RPBE run on atomic O adsorbed on bare cubic TaN(100), distorted, coverage 0.65 per nm² (remark: distant slab atoms move, so it may depend on the cell's size; the thin slab distorts; the surface is metastable, as it has a lower form; a bond of the surface opens) finished: shortest adsorbate–surface O–Ta distance = 1.96 angstrom
rev-vdW-DF2 run on cyclo[C(C)CCHC(CC)CHCH]* on Ru(0001) finished: net atoms-in-molecules (AIM) charge of the adsorbate = -1.60 e, work function shift on adsorption at 1 adsorbate per 1.02 nm² = -0.55 eV, highest unscaled harmonic adsorbate frequency ω_max = 3057 1/cm
transition-state theory on rev-vdW-DF2//r2SCAN+rVV10 run on amorphous SiO2 with 4.1 OH/nm², reaction [C8H11O2Si]* + Mo(CO)6 → [C8H11O2Si]Mo(CO)5* + CO at a full inhibitor layer of trimethoxy(phenyl)silane (bound by SiPh(OMe)3 + H* → SiC8H11O2* + CH4O; 2.1 per nm²), less one molecule per cell,, 1.45 nm² cell, gas at 10 Pa (remark: not checked against measurements; one patch of a glass that a learned potential made; the reference layer relaxed to a lower form; the slab has a lower form; with estimated vibrations) finished: log10 of the net turnover frequency in s⁻¹ at 150 °C, neglecting competing reactions = -13.5, log10 of the net turnover frequency in s⁻¹ at 250 °C, neglecting competing reactions = -11.0, log10 of the net turnover frequency in s⁻¹ at 350 °C, neglecting competing reactions = -9.3
ωB97M-V//ωB97X-D3(BJ) run on fragmentation of gas-phase CHF=CH into neutral C2H2 and the atomic fluorine anion upon electron capture, parent molecule: 2-fluorovinyl radical (remark: not checked against measurements) finished: reaction threshold energy from thermochemistry at 0 K = -1.36 eV
ωB97M-V//ωB97X-D3(BJ) run on gaseous SF3Br, name: bromotrifluorosulfur finished: proportion of S 3p character in the extra electron's orbital in the optimised anion structure = 58 %, proportion of Br 4p character in the extra electron's orbital in the optimised anion structure = 22 %, proportion of F 2p character in the extra electron's orbital in the optimised anion structure = 17 %, r.m.s. radius of the attached electron's orbital in the geometry-optimised anion = 1.8 angstrom
DFT-PBEsol run on Rh in Fm-3m, randomly placed interstitial H atoms, 2.9 per 100 lattice sites finished: root-mean-square displacement of atoms from their ideal lattice positions = 0.02 angstrom, largest principal strain against the perfect crystal at equal volume (in any cell, uncertain by up to 2 points) = 0.1 %, mean number of rhodium neighbours around an interstitial = 6
DFT-r2SCAN run on Cu in Fm-3m, no. 225, Zn_Cu-N_i pair, 108-site supercell (remark: not checked against measurements) finished: binding energy (most stable structure identified, positive for attraction and negative for repulsion) = 0.006 eV
r2SCAN+rVV10 run on a free-standing (111) film of 8 cation layers cut from polar orthorhombic (Pca21) HfO2, polar axis c, bare (remark: not checked against measurements) finished: average bond length d_avg of O coordinated to 2 metal atoms at the surface with negative polarization charge = 1.98 angstrom, avg. O Bader charge (bound to 2 cations, negative polar face) = -1.25 e, average bond length d_avg of O coordinated to 3 metal atoms at the surface with negative polarization charge = 2.13 angstrom, avg. O Bader charge (bound to 3 cations, negative polar face) = -1.33 e, average bond length d_avg of O coordinated to 4 metal atoms at the surface with negative polarization charge = 2.19 angstrom, avg. O Bader charge (bound to 4 cations, negative polar face) = -1.33 e